Computed values

We ran r2SCAN, harmonic on cubic LaPtSb (F-43m) (element: Pt) and found that its r2SCAN rms vibrational amplitude of Pt per Cartesian direction at 298 K is 0.132 Å.